Task: estimate the HSE03+SOC result for AgPdAl3 [P3m1] (remark: doubtful: it includes the strain energy of another functional's geometry).
Answer: ΔH_mix relative to Ag2Al3 (P-3m1) and Pd2Al3 (P-3m1) -43.26 meV/atom